With r2SCAN meta-GGA, we obtain for the point defect Ag_Si in silicon carbodiimide nitride in Aea2, orthorhombic (remark: this charge state isn't settled) a nearest-neighbour distance dNN of Ag (neighbour: N), charge -1 of 2.00 angstrom and an Ag displacement from the ideal lattice site, charge state -1 of 0.63 angstrom.